Computed values

Calculations on C8H15F6N2P (space group P2_1/m, #11) with r2SCAN+rVV10 yield an occupation n_2p per N atom of 3.1, an occupied N 2p band center relative to the valence band maximum of -5.33 eV, an occupation n_2p per F atom of 5.6 and an occupied F 2p band center relative to the valence band maximum of -4.13 eV.

Calculations on LiNbO3-type ZnGeO3 with DFT-r2SCAN yield an occupation n_2p per O atom of 5.1 and an occupied O 2p band center relative to the valence band maximum of -2.98 eV.

With DFT-r2SCAN, we obtain for B1 Bi1 O4 Sr1 (space group P2_1/c, #14) an occupation n_6s per Bi atom of 1.8, an occupied Bi 6s band center relative to the valence band maximum of -8.06 eV, an occupation n_6p per Bi atom of 1.4, an occupied Bi 6p band center relative to the valence band maximum of -3.48 eV, an occupation n_2p per B atom of 1.0 and an occupied B 2p band center relative to the valence band maximum of -4.47 eV.

Calculations on La4GeAsN (space group Cmcm) with r2SCAN+rVV10 yield an occupation n_2p per N atom of 3.8 and an E_F-referenced center of mass of the occupied N 2p partial DOS of -3.34 eV.

Calculations on Cs1 F5 Ge1 (space group Imma, #74) with DFT-r2SCAN yield an occupation n_5p per Cs atom of 6.0, an occupied Cs 5p band center relative to the valence band maximum of -3.83 eV, an occupation n_4s per Ge atom of 0.5, an occupied Ge 4s band center relative to the valence band maximum of -6.79 eV, an occupation n_4p per Ge atom of 0.7 and an occupied Ge 4p band center relative to the valence band maximum of -3.78 eV.

Calculations on the potassium chromium sulfide K4CrS4 (space group P4_2/nmc, #137) with r2SCAN+rVV10 yield an occupation n_3p per K atom of 6.0, an occupied K 3p band center relative to the valence band maximum of -13.80 eV, an occupation n_3d per Cr atom of 4.8, an occupied Cr 3d band center relative to the valence band maximum of -2.67 eV, an occupation n_3p per S atom of 5.0 and an occupied S 3p band center relative to the valence band maximum of -2.18 eV.

With DFT-r2SCAN, we obtain for Dy4PdGa12 intermetallic (space group Im-3m, #229) an occupation n_5d per Dy atom of 2.4, an E_F-referenced center of mass of the occupied Dy 5d partial DOS of -2.81 eV, an occupation n_4d per Pd atom of 9.2, an E_F-referenced center of mass of the occupied Pd 4d partial DOS of -3.97 eV, an occupation n_4s per Ga atom of 1.1 and an E_F-referenced center of mass of the occupied Ga 4s partial DOS of -6.45 eV.

With DFT-r2SCAN, we obtain for the barium strontium technetium nitride Ba2SrTc2N6 (space group C2/m, #12) an occupation n_5p per Ba atom of 6.0, an occupied Ba 5p band center relative to the valence band maximum of -11.84 eV, an occupation n_4d per Tc atom of 4.9, an occupied Tc 4d band center relative to the valence band maximum of -3.67 eV, an occupation n_2p per N atom of 4.2 and an occupied N 2p band center relative to the valence band maximum of -1.98 eV.

With DFT-r2SCAN, we obtain for Sc6Ge2BiSe3 (space group C2/m) an occupation n_3d per Sc atom of 1.8, an E_F-referenced center of mass of the occupied Sc 3d partial DOS of -2.66 eV, an occupation n_4s per Ge atom of 1.5, an E_F-referenced center of mass of the occupied Ge 4s partial DOS of -8.52 eV, an occupation n_4p per Ge atom of 3.4 and an E_F-referenced center of mass of the occupied Ge 4p partial DOS of -2.04 eV.

Calculations on CoRu5Al6 intermetallic (space group Immm, #71) with DFT-r2SCAN yield an occupation n_3d per Co atom of 8.0, an E_F-referenced center of mass of the occupied Co 3d partial DOS of -1.46 eV, an occupation n_4d per Ru atom of 7.6, an E_F-referenced center of mass of the occupied Ru 4d partial DOS of -2.15 eV, an occupation n_3p per Al atom of 2.0 and an E_F-referenced center of mass of the occupied Al 3p partial DOS of -3.73 eV.

Calculations on the strontium gold antimonide Sr2AuSb2 (space group C2/m, #12) with r2SCAN+rVV10 yield an occupation n_5d per Au atom of 9.8, an E_F-referenced center of mass of the occupied Au 5d partial DOS of -5.39 eV, an occupation n_5s per Sb atom of 1.8, an E_F-referenced center of mass of the occupied Sb 5s partial DOS of -9.65 eV, an occupation n_5p per Sb atom of 4.4 and an E_F-referenced center of mass of the occupied Sb 5p partial DOS of -2.70 eV.

With DFT-r2SCAN, we obtain for Cr2MnPd9 intermetallic (space group P4/mmm, #123) an occupation n_3d per Cr atom of 4.8, an E_F-referenced center of mass of the occupied Cr 3d partial DOS of -1.83 eV, an occupation n_3d per Mn atom of 5.4, an E_F-referenced center of mass of the occupied Mn 3d partial DOS of -3.22 eV, an occupation n_4d per Pd atom of 9.3 and an E_F-referenced center of mass of the occupied Pd 4d partial DOS of -2.77 eV.

With r2SCAN+rVV10, we obtain for S1 Sn5 Te4 (space group I4/mmm, #139) an occupation n_5s per Sn atom of 1.9, an E_F-referenced center of mass of the occupied Sn 5s partial DOS of -6.56 eV, an occupation n_5p per Sn atom of 1.9, an occupation n_5s per Te atom of 1.8, an E_F-referenced center of mass of the occupied Te 5s partial DOS of -11.74 eV and an occupation n_5p per Te atom of 4.3.

Calculations on the calcium copper aluminum germanide Ca2CuAl4Ge2 (space group I4/mmm, #139) with DFT-r2SCAN yield an occupation n_3d per Cu atom of 9.7, an E_F-referenced center of mass of the occupied Cu 3d partial DOS of -4.90 eV, an occupation n_3p per Al atom of 2.2, an E_F-referenced center of mass of the occupied Al 3p partial DOS of -4.53 eV, an occupation n_4s per Ge atom of 1.5 and an E_F-referenced center of mass of the occupied Ge 4s partial DOS of -8.91 eV.

With DFT-r2SCAN, we obtain for the lanthanum platinum arsenide LaPtAs (space group I4_1md, #109) an occupation n_5d per La atom of 2.0, an E_F-referenced center of mass of the occupied La 5d partial DOS of -2.97 eV, an occupation n_4f per La atom of 0.2, an E_F-referenced center of mass of the occupied La 4f partial DOS of -2.14 eV, an occupation n_5d per Pt atom of 9.0 and an E_F-referenced center of mass of the occupied Pt 5d partial DOS of -3.69 eV.

Calculations on C13H19N3S2 (space group P-1, #2) with r2SCAN+rVV10 yield an occupation n_2p per C atom of 2.8, an occupied C 2p band center relative to the valence band maximum of -5.65 eV, an occupation n_1s per H atom of 0.6, an occupied H 1s band center relative to the valence band maximum of -5.99 eV, an occupation n_2p per N atom of 3.2 and an occupied N 2p band center relative to the valence band maximum of -5.60 eV.

Calculations on Cs3KCdCl6 (space group R-3c) with r2SCAN+rVV10 yield an occupation n_5p per Cs atom of 6.0, an occupied Cs 5p band center relative to the valence band maximum of -5.79 eV, an occupation n_3p per K atom of 6.0, an occupied K 3p band center relative to the valence band maximum of -11.09 eV, an occupation n_4d per Cd atom of 10 and an occupied Cd 4d band center relative to the valence band maximum of -6.15 eV.

Calculations on C26H30I6N4S2 (space group P-1, #2) with r2SCAN+rVV10 yield an occupation n_2p per C atom of 2.8, an occupied C 2p band center relative to the valence band maximum of -5.29 eV, an occupation n_1s per H atom of 0.7, an occupied H 1s band center relative to the valence band maximum of -5.57 eV, an occupation n_2p per N atom of 3.2 and an occupied N 2p band center relative to the valence band maximum of -4.97 eV.

Calculations on Hf2Ti4Ga3C3 (space group C2/c) with DFT-r2SCAN yield an occupation n_5d per Hf atom of 2.9, an occupation n_3d per Ti atom of 2.8, an E_F-referenced center of mass of the occupied Ti 3d partial DOS of -2.39 eV, an occupation n_4s per Ga atom of 1.1, an E_F-referenced center of mass of the occupied Ga 4s partial DOS of -6.37 eV and an occupation n_4p per Ga atom of 2.4.

With DFT-r2SCAN, we obtain for Ba2Rh3IrGe4 (space group P-4m2) an occupation n_5p per Ba atom of 6.0, an E_F-referenced center of mass of the occupied Ba 5p partial DOS of -13.85 eV, an occupation n_4d per Rh atom of 8.4, an E_F-referenced center of mass of the occupied Rh 4d partial DOS of -2.94 eV, an occupation n_5d per Ir atom of 8.1 and an E_F-referenced center of mass of the occupied Ir 5d partial DOS of -3.15 eV.

With DFT-r2SCAN, we obtain for Zn2Ga3Al6 intermetallic (space group R-3m, #166) an occupation n_3d per Zn atom of 9.9, an E_F-referenced center of mass of the occupied Zn 3d partial DOS of -7.96 eV, an occupation n_4s per Ga atom of 1.2, an E_F-referenced center of mass of the occupied Ga 4s partial DOS of -5.60 eV, an occupation n_4p per Ga atom of 2.0 and an E_F-referenced center of mass of the occupied Ga 4p partial DOS of -4.65 eV.

Calculations on Fe2 Li4 O16 Ti3 V3 (space group P1, #1) with r2SCAN+U yield an occupation n_2p per O atom of 5.0 and an occupied O 2p band center relative to the valence band maximum of -4.17 eV.

With DFT-r2SCAN, we obtain for the zirconium copper silicide ZrCu4Si2 (space group P4_2/mnm, #136) an occupation n_4d per Zr atom of 3.3, an E_F-referenced center of mass of the occupied Zr 4d partial DOS of -2.45 eV, an occupation n_3d per Cu atom of 9.7, an E_F-referenced center of mass of the occupied Cu 3d partial DOS of -3.80 eV, an occupation n_3p per Si atom of 3.4 and an E_F-referenced center of mass of the occupied Si 3p partial DOS of -3.91 eV.

With DFT-r2SCAN, we obtain for ScMgPd4Ga2 intermetallic (space group P4/mmm, #123) an occupation n_4p per Ga atom of 2.5 and an E_F-referenced center of mass of the occupied Ga 4p partial DOS of -3.32 eV.